First-principles data

With MACE-MPA-0 (machine-learned potential), we obtain for BaIn2Ga2 (space group I4/mmm) a min. optical phonon freq. at Γ (imag. as negative) of 42.72 cm⁻¹. Calculations on a (110)-oriented VMo surface (space group No. 221) (6.4 Å film) with DFT-PBEsol yield a N(E) within ~0.2 eV of EF of 1.264 states/eV per atom. Calculations on a (010)-oriented La₂CuSn₆ surface (space group No. 38) (8.9 Å film) with MS-PBEl (remark: doubtful: it includes the strain energy of another functional's geometry) yield a γ_surf of 0.76 J/m². Calculations on a neutral He interstitial in TiPt6Ga (space group P4/mmm) (32-atom cell, from the pure elements) with DFT-r2SCAN yield a formation enthalpy of 4.00 eV. With r2SCAN+rVV10, we obtain for the point defect Sb_Te in NbMoSe₃Te (space group No. 164) (1 in 6) a unit-cell parameter a of 3.406 Å, a unit cell dimension c of 26.83 Å, a mean dopant-site bond length (CN = 3) of 2.952 Å and a volume change per atom of -1.027 %. With r2SCAN+rVV10, we obtain for a two-dimensional (2D) nanosheet of WV₃Se₈ (space group No. 8) (1 layer) a net magnetization of 0.24 μB per atom. With rVV10, we obtain for a two-dimensional (2D) nanosheet of HfZrTi₂S₈ (space group No. 12) (2 layers) (remark: doubtful) an average electron effective mass of 0.49 m0. With vdW-DF-cx, we obtain for the point defect In_Zn (site 2 of 2) in ScZn₂BiO₆ (space group No. 146) (1 in 8) (remark: doubtful) a total magnetic moment per cell of 0.000 μ_B and a largest local spin magnetic moment μ_spin of 0.000 μ_B. Calculations on the (10-10) surface of CaHgSn (space group P63mc) (4.2 Å film) with DFT-HSE06 yield a WF of 3.56 eV. Calculations on Mg₄BeZnS₄Se₂ (space group No. 38) with DFT-PBEsol yield a volume per atom of 17.3 Å³ per atom. With DFT-r2SCAN, we obtain for Al₄Hf₂ZrC₆ (space group No. 160) a N(E) within ~0.4 eV of EF of 0.119 states/eV per atom. Calculations on the point defect Oᵢ (q = 0) in Ca₂La₄As₃N₂ (space group No. 139) (33-atom cell, from the pure elements) with SevenNet-0 (machine-learned potential) yield a formation enthalpy of -3.27 eV. With LDA+SOC, we obtain for InAlPAs (space group Pmn21) a calculated largest energy gap near the Fermi level of 0.980 eV and a calculated E_gap (HOMO-LUMO) of 0.980 eV. With DFT-PBEsol, we obtain for the (100) surface of Z phase (TaCrN) (12.0 Å film) a N(E) within ~0.2 eV of EF of 0.529 states/eV per atom. Calculations on Ta10W8CoRu (space group I4/mmm) with DFT-HSE06 (remark: doubtful: it includes the strain energy of another functional's geometry) yield a ΔHf of -0.12 eV/atom. Calculations on a (101̄0)-oriented Rb₂NaP surface (space group No. 194) (4.6 Å film) with DFT-PBEsol yield a γ_surf of 0.18 J/m². Calculations on the point defect Li_Na in Na₂ZnSn₂S₆ (space group No. 43) (1 in 8) with r2SCAN+rVV10 yield a ΔE_sub of 0.13 eV. Calculations on Ni substituting for V in scheelite-type ScVO4 (space group I41/a) (1 in 4) with DFT-HSE06 yield a calculated E_gap (HOMO-LUMO) of 1.232 eV, a total magnetic moment per cell of 3 μ_B and a largest local spin magnetic moment μ_spin of 1.358 μ_B. Calculations on a (100)-oriented YBiV₂O₈ surface (space group No. 119) (10.8 Å film) with DFT-HSE06 yield a mean nearest-neighbour (NN) spacing of 1.793 Å, a separation of the film's two opposite outermost atomic planes of 9.742 Å and a minimum atomic pair distance r_min of 1.640 Å. Calculations on the point defect V_Sc (q = 0) (next to 2 Ge, 6 Ru and 6 Sc) in Sc₆Ru₅Ge (space group No. 71) (24-atom cell) with DFT-PBEsol yield a N(E) within ~0.4 eV of EF of 0.584 states/eV per atom. Calculations on the (100) surface of Ba2TbNbO6 (space group I4/m) (11.9 Å film) with DFT-PBEsol yield an ionization potential of 3.05 eV. Calculations on CsVCl₆ (space group No. 216) with DFT-r2SCAN yield a volume per atom of 33.0 Å³ per atom. With WC, we obtain for a (101̄0)-oriented HfZr₂C₃ surface (space group No. 164) (11.4 Å film) a calculated VBM–CBM gap of 0.00 eV. With DFT-PBEsol, we obtain for a (010) film of Ba2YS3 (about 13 Å thick (on the ordered crystal's own axes), with Se for the outermost S) a WF of 2.87 eV.